Compound & System & Theory & Remark & Result \\
\hline
amorphous ternary oxide containing indium and zinc in a mole ratio of 1 to 1 & O atom (neighbours Zn at 1.96 Å (which has 3 O), Zn at 1.98 Å (4 O), Zn at 2.17 Å (4 O), In at 2.18 Å (6 O); 2.78 Å from the defect) at interstitial H (charge -1; as H on metal; nearest metals Zn at 1.7 Å, In at 1.9 Å, Zn at 2.9 Å, Zn at 3.3 Å and Zn at 3.4 Å) & r2SCAN meta-GGA & not checked against measurements; a learned potential made the glass; usually not the lowest form at this charge; includes a lasting rearrangement of the glass; without the cell's charged background, about 0.2 eV higher per unit of positive charge; with the core hole its sign may differ & initial-state ΔBE(O 1s) vs. the O mean in the defect-free film 0.38 eV; ΔE_B(O 1s, initial state) with respect to the same site in the defect-free cell 0.59 eV \\
gas-phase dissociative electron attachment e⁻ + Cr(CO)4(CNMe) → Cr(CO)4⁻ + CNMe & CNMe: methyl isocyanide & ωB97M-V//ωB97X-D3(BJ) & not checked against measurements & thermochemical onset at 0 K 0.21 eV \\
gas-phase dissociation ScH(tBu)2 → Sc(tBu)2 + H & - & PBE0-D3(BJ)//ωB97X-D3(BJ) & not checked against measurements & bond strength (BDE, 0 K) 3.09 eV \\
chlorine-passivated Si(100)-2×1 surface with one chlorine atom on each dimer atom & etch step Cl2(g) → Cl (held as an anion, near the surface but with no covalent bond to it) + Cl (on the site's own Si and its neighbour Ge), with the surface's Si-Ge parted (the first reaction of Cl2 near the Si-Ge back bond of (*Ge)2(*GeCl)SiCl; Ge in place of three of the site's Si neighbours), 1.18 nm² cell & transition-state theory on HSE06-D3(BJ)//r2SCAN+rVV10 with a ωB97M-V cluster correction & r2SCAN+rVV10 missed its lab check on barriers; another bond may react more easily & common logarithm of the rate in s⁻¹ per empty site for crossing the barrier from the gas at 1 Torr and 25 °C -12.0; common logarithm of the rate in s⁻¹ per empty site for crossing the barrier from the gas at 1 Torr and 250 °C -5.8; common logarithm of the rate in s⁻¹ per empty site for crossing the barrier from the gas at 1 Torr and 600 °C -2.4; log₁₀[k(25 °C)/s⁻¹] for reaction from the adsorbed complex -4.7; log₁₀[k(250 °C)/s⁻¹] for reaction from the adsorbed complex 2.3 \\
adsorbed NH2 on clean GaSb(110) & coverage 0.63 per nm², intact & r2SCAN+rVV10 & - & shortest N-Ga bond length between adsorbate and surface 1.85 angstrom; largest N-H bond length change, adsorbed minus free molecule -0.015 angstrom \\
the reaction Hf(NH3)I3* → HfI3* + NH3* on Hf/N-terminated HfN(100) & - & harmonic transition-state theory on RPBE//rev-vdW-DF2 & - & log10 of the forward rate constant in s⁻¹ at 200 °C 5.7; log10 of the forward rate constant in s⁻¹ at 300 °C 6.9; log10 of the forward rate constant in s⁻¹ at 400 °C 7.8 \\
hydroxylated α-Al2O3(0001), with 15.3 bridging OH per nm² & ordered monolayer of the aminosilane C15H36N2Si (O-H* + R-SiMe2(NMe2) → O-SiMe2R* + HNMe2, R = 11-aminoundecyl), 2.04 molecules per nm², 2 per cell & rev-vdW-DF2 & this kind of calculation missed its lab check; such tilts were far too large & mean θ_tilt (tail axis to surface normal) 60 ° \\
fluorinated monoclinic HfO2(001), with 7.6 bridging F per nm², then modified (O replaced by 2 F: 0.9 per nm²) & recoil ejection of HfF from the surface, kick along the outward normal to the group HfF as a whole with ligands that it shared with its neighbours, which has 5 Hf-O, 1 Hf-F and 1 F-Hf bonds to the surface and whose Hf lies 2.23 Å below the highest atom, 1.06 nm² cell at 0 K, one trajectory after a recoil of 27.05 eV, the departing fragment being the kicked atoms with any ligands that hung on them, less any that have broken away & r2SCAN molecular dynamics & - & m_sph of the departing fragment at t = 217.55 fs 0.00 Bohr magnetons; m_sph of the departing fragment at t = 243.5 fs 0.00 Bohr magnetons; m_sph of the departing fragment at t = 268.82 fs 0.00 Bohr magnetons \\